In5Sb3S3 (Pmm2); r2SCAN+rVV10; shear elastic modulus: 12 GPa; E: 31 GPa
Ti3SiO8 (P-43m); r2SCAN; net magnetic moment μ: 0.00 Bohr magnetons per atom